Calculated properties

According to LAK with a full core hole on r2SCAN geometries, an O atom (neighbours Ga at 1.87 Å (which has 4 O), Zn at 2.03 Å (4 O), In at 2.06 Å (3 O), Zn at 2.17 Å (4 O); 3.27 Å from the defect) at an O vacancy (charge +2; the missing O was bonded to 2 In and 2 Zn; nearest metals In at 2.4 Å, In at 2.4 Å, Zn at 2.6 Å, Zn at 3.4 Å and Zn at 3.5 Å) in amorphous oxide with a metal composition of In:Ga:Zn = 2:1:3 (remark: such values missed their lab check; a learned potential made the glass) has a defect-induced shift of the same atom's O K-edge onset of -1.30 eV and an O K-edge absorption centroid shift relative to the same atom without the defect of 0.11 eV.

At the r2SCAN with a full core hole level, an O atom (neighbours Ga at 1.80 Å (which has 4 O), Ga at 1.97 Å (5 O), Zn at 2.03 Å (4 O), Zn at 2.49 Å (5 O); 2.17 Å from the defect) at an O vacancy (charge +2; the missing O was bonded to 2 Ga and 2 Zn; nearest metals Ga at 2.1 Å, Zn at 2.2 Å, Zn at 2.5 Å, Ga at 2.6 Å and Ga at 3.4 Å) in amorphous oxide with a metal composition of In:Ga:Zn = 1:2:1 (remark: such values missed their lab check; a learned potential made the glass) shows a defect-induced shift of the same atom's O K-edge onset of -0.54 eV and an O K-edge absorption centroid shift relative to the same atom without the defect of -0.63 eV.

According to r2SCAN with half a core hole, an O atom (neighbours Ga at 1.85 Å (which has 4 O), Ga at 1.90 Å (5 O), In at 2.10 Å (6 O); 2.37 Å from the defect) at an O vacancy (charge +2; the missing O was bonded to 1 In and 2 Ga; nearest metals In at 2.3 Å, Ga at 2.5 Å, Ga at 2.9 Å, Ga at 3.1 Å and Ga at 3.3 Å) in amorphous In-Ga-O with In:Ga = 1:5 (remark: such values missed their lab check; a learned potential made the glass; includes a lasting rearrangement of the glass) has a defect-induced shift of the same atom's O K-edge onset of -1.00 eV and an O K-edge absorption centroid shift relative to the same atom without the defect of 0.27 eV.

According to LAK with a full core hole on r2SCAN geometries, an O atom (neighbours Ga at 1.80 Å (which has 4 O), In at 2.05 Å (6 O), In at 2.16 Å (6 O); 2.2 Å from the defect) at an O vacancy (charge +2; the missing O was bonded to 1 In and 2 Ga; nearest metals Ga at 2.3 Å, In at 2.5 Å, Ga at 2.6 Å, In at 3.1 Å and In at 3.6 Å) in amorphous oxide with a metal composition of In:Ga:Zn = 2:1:1 (remark: such values missed their lab check; a learned potential made the glass) has a defect-induced shift of the same atom's O K-edge onset of 0.01 eV and an O K-edge absorption centroid shift relative to the same atom without the defect of 0.15 eV.

At the LAK with a full core hole on r2SCAN geometries level, an O atom (neighbours Ga at 1.84 Å (which has 4 O), Zn at 1.90 Å (3 O), Zn at 2.13 Å (4 O), In at 2.37 Å (6 O); 3.01 Å from the defect) at an O vacancy (charge +2; the missing O was bonded to 1 In, 1 Ga and 1 Zn; nearest metals Zn at 2.4 Å, In at 2.9 Å, Ga at 3.2 Å, Ga at 3.3 Å and Ga at 3.4 Å) in amorphous oxide with a metal composition of In:Ga:Zn = 1:3:2 (remark: such values missed their lab check; a learned potential made the glass) shows a defect-induced shift of the same atom's O K-edge onset of -0.14 eV and an O K-edge absorption centroid shift relative to the same atom without the defect of 0.09 eV.

At the r2SCAN with a full core hole level, an O atom (of a hydroxyl; neighbours Zn at 2.04 Å (which has 4 O), Zn at 2.08 Å (4 O), Zn at 2.15 Å (4 O); H at 0.983 Å; 0.98 Å from the defect) at interstitial H (charge +1; as a hydroxyl; nearest metals Zn at 2.4 Å, Zn at 2.5 Å, Zn at 2.5 Å, Ga at 3.0 Å and Zn at 3.0 Å) in amorphous Ga-Zn-O with Ga:Zn = 1:1 (remark: such values missed their lab check; a learned potential made the glass) shows a defect-induced shift of the same atom's O K-edge onset of 2.11 eV and an O K-edge absorption centroid shift relative to the same atom without the defect of 0.55 eV.

According to r2SCAN with a full core hole, an O atom (of a hydroxyl; neighbours Zn at 2.02 Å (which has 4 O), Zn at 2.13 Å (5 O), In at 2.24 Å (6 O); H at 0.982 Å; 0.98 Å from the defect) at interstitial H (charge +1; as a hydroxyl; nearest metals Zn at 2.3 Å, In at 2.6 Å, In at 2.6 Å, Zn at 2.6 Å and In at 2.9 Å) in amorphous In-Zn-O with In:Zn = 2:1 (remark: such values missed their lab check; a learned potential made the glass) has a defect-induced shift of the same atom's O K-edge onset of 2.33 eV and an O K-edge absorption centroid shift relative to the same atom without the defect of 0.92 eV.

At the r2SCAN with a full core hole level, an O atom (neighbours Ga at 1.84 Å (which has 4 O), Ga at 1.84 Å (4 O), Zn at 2.06 Å (4 O); 2.35 Å from the defect) at an O vacancy (charge +2; the missing O was bonded to 3 Ga and 1 Zn; nearest metals Zn at 2.3 Å, Ga at 2.4 Å, Ga at 2.5 Å, Ga at 2.6 Å and Ga at 3.2 Å) in amorphous Ga-Zn-O with Ga:Zn = 5:1 (remark: such values missed their lab check; a learned potential made the glass; includes a lasting rearrangement of the glass) shows a defect-induced shift of the same atom's O K-edge onset of -0.16 eV and an O K-edge absorption centroid shift relative to the same atom without the defect of 0.02 eV.

According to LAK with a full core hole on r2SCAN geometries, an O atom (of a hydroxyl; neighbours Ga at 1.86 Å (which has 5 O), In at 2.16 Å (5 O); H at 1.026 Å; 1.03 Å from the defect) at interstitial H (charge +1; as a hydroxyl; nearest metals In at 2.3 Å, Ga at 2.4 Å, Ga at 2.7 Å, In at 3.0 Å and In at 3.2 Å) in amorphous In-Ga-O with In:Ga = 2:1 (remark: such values missed their lab check; a learned potential made the glass) has a defect-induced shift of the same atom's O K-edge onset of 1.92 eV and an O K-edge absorption centroid shift relative to the same atom without the defect of 1.19 eV.

At the LAK with a full core hole on r2SCAN geometries level, an O atom (neighbours Zn at 1.83 Å (which has 3 O), Zn at 1.86 Å (4 O), Zn at 1.91 Å (4 O); 2.89 Å from the defect) at an O vacancy (charge +2; the missing O was bonded to 1 In, 1 Ga and 1 Zn; nearest metals Zn at 2.2 Å, Ga at 3.0 Å, Zn at 3.4 Å, In at 3.4 Å and Zn at 3.4 Å) in amorphous InGaZnO4 of low density (5.24 g/cm³) (remark: such values missed their lab check; a learned potential made the glass; the structure isn't a minimum in HSE06; includes a lasting rearrangement of the glass) shows a defect-induced shift of the same atom's O K-edge onset of -1.30 eV and an O K-edge absorption centroid shift relative to the same atom without the defect of -0.07 eV.

At the r2SCAN with a full core hole level, an O atom (neighbours Ga at 1.83 Å (which has 4 O), Ga at 1.88 Å (4 O), Zn at 2.06 Å (4 O); 2.06 Å from the defect) at an O vacancy (charge +2; the missing O was bonded to 3 Ga; nearest metals Ga at 2.1 Å, Ga at 2.1 Å, Ga at 2.6 Å, Ga at 2.8 Å and Zn at 2.9 Å) in amorphous Ga-Zn-O with Ga:Zn = 2:1 (remark: such values missed their lab check; a learned potential made the glass) shows a defect-induced shift of the same atom's O K-edge onset of -0.25 eV and an O K-edge absorption centroid shift relative to the same atom without the defect of -0.36 eV.

At the r2SCAN with half a core hole level, an O atom (neighbours Zn at 1.87 Å (which has 4 O), Zn at 1.88 Å (4 O), Zn at 1.93 Å (4 O); 2.94 Å from the defect) at an O vacancy (charge 0; the missing O was bonded to 2 In and 1 Zn; nearest metals In at 2.0 Å, In at 2.1 Å, Zn at 2.6 Å, Zn at 2.8 Å and Zn at 3.4 Å) in amorphous In-Zn oxide (In:Zn = 1:3) (remark: such values missed their lab check; a learned potential made the glass; it may ionize in a larger cell) shows a defect-induced shift of the same atom's O K-edge onset of -0.13 eV and an O K-edge absorption centroid shift relative to the same atom without the defect of -0.07 eV.